Simulation summary

compound  space group  method  total energy with respect to the Pc structure [meV/atom]
HfTiO4  P21/c  SevenNet-l3i5 (machine-learned potential)  14.72
ZrHfO₄  Cmmm  GGA-PBEsol  66.62